According to DFT (PBE), O incorporated on the N sublattice in ordered Ti0.5Zr0.5N (R-3m, No. 166) (substitution level 1/14) has a substitution energy of -1.73 eV. At the SevenNet-0 (machine-learned potential) level, Bi incorporated on the Te sublattice in ordered Hg0.5Zn0.5Se0.5Te0.5 (R3m, No. 160) (substitution level 1/7) shows a substitution energy of 0.67 eV. According to DFT (PBEsol), Fe substituting for Cu (site 1 of 5) in Cu7Zn (P2/m) (1 in 28) has a substitution energy of 0.68 eV. According to r2SCAN meta-GGA, Cd substituting for Al in AlIn3N4 (P-43m) (1 in 4) has a substitution energy of 5.14 eV. According to DFT (PBEsol), Co substituting for Ni (site 1 of 2) in BaHfNi4Al6 (P6/mmm) (1 in 12) has a substitution energy of 0.64 eV. According to DFT (PBEsol), P substituting for S (site 2 of 4) in Zn5S4Te (Cm) (1 in 12) has a substitution energy of 1.77 eV. At the rSCAN level, Ge substituting for Ga in GaIn3O6 (R3) (1 in 4) (remark: doubtful: it includes the strain energy of another functional's geometry) shows a substitution energy of 1.68 eV. At the r2SCAN meta-GGA level, Bi incorporated on the Ge sublattice (site 3 of 3) in ordered Ge1.5Si1.5N4 (Cc, No. 9) (substitution level 1/6) (remark: doubtful: it includes the strain energy of another functional's geometry) shows a substitution energy of 5.05 eV. According to MACE-MPA-0 (machine-learned potential), Pb incorporated on the Al sublattice in InGa3Al2P6 (Pmm2, No. 25) (substitution level 1/4) has a substitution energy of 2.35 eV. According to DFT (PBEsol), Ti incorporated on the Zr sublattice in rock-salt ZrN (substitution level 1/16) has a substitution energy of 0.43 eV. At the DFT (PBE) level, B substituting for C in Ge7C (P-43m) (1 in 4) (remark: doubtful: it includes the strain energy of another functional's geometry) shows a substitution energy of -1.69 eV. At the BLYP level, In substituting for Si (site 2 of 3) in W2Si3C5 (R3m) (1 in 12) (remark: doubtful: it includes the strain energy of another functional's geometry) shows a substitution energy of 3.08 eV. According to SevenNet-l3i5 (machine-learned potential), Ga incorporated on the Zn sublattice in ordered Mg0.75Zn0.25O (C2/m, No. 12) (substitution level 1/4) has a substitution energy of 1.30 eV. According to WC, S incorporated on the Cl sublattice in β-CsCl (substitution level 1/16) (remark: doubtful: it includes the strain energy of another functional's geometry) has a substitution energy of 3.52 eV. At the DFT (PBE) level, Ni substituting for Cu in MgCuP (Pnma) (1 in 8) shows a substitution energy of -0.37 eV. At the r2SCAN meta-GGA level, As substituting for Bi in BaMg2Bi2 (P-3m1) (1 in 12) shows a substitution energy of -0.68 eV. At the SCAN level, Si incorporated on the Al sublattice (4-fold site) in Al2CS (P3m1, No. 156) (substitution level 1/18) (remark: doubtful: it includes the strain energy of another functional's geometry) shows a substitution energy of 2.87 eV. According to WC, Zn substituting for Li in LiInO2 (I41/amd) (1 in 8) (remark: doubtful: it includes the strain energy of another functional's geometry) has a substitution energy of 2.51 eV. According to PBE+D3(BJ), Ga incorporated on the Sn sublattice in ZrSnS4 (P3m1, No. 156) (substitution level 1/4) has a substitution energy of 0.83 eV. According to DFT (PBE), substitutional O in a sheet of P (at an equibiaxial in-plane strain of +0.8%, 1 of every 32 replaced) has a substitution energy of -0.40 eV. According to r2SCAN meta-GGA, Sn substituting for In in InGa2AsSb2 (I-4m2) (1 in 5) (remark: doubtful) has a substitution energy of 0.59 eV. According to PBEsol+D3, B substituting for C in 3C-SiC (F-43m) (1 in 16) (remark: doubtful: it includes the strain energy of another functional's geometry) has a substitution energy of 2.09 eV. At the PET-OMat-S (machine-learned potential) level, Si incorporated on the Al sublattice in AuAlAsBr (Cc, No. 9) (substitution level 1/8) shows a substitution energy of 1.70 eV. According to DFT-LDA, S incorporated on the Cl sublattice in ordered TiNCl0.5Br0.5 (R3m, No. 160) (substitution level 1/4) (remark: doubtful: it includes the strain energy of another functional's geometry) has a substitution energy of 2.30 eV.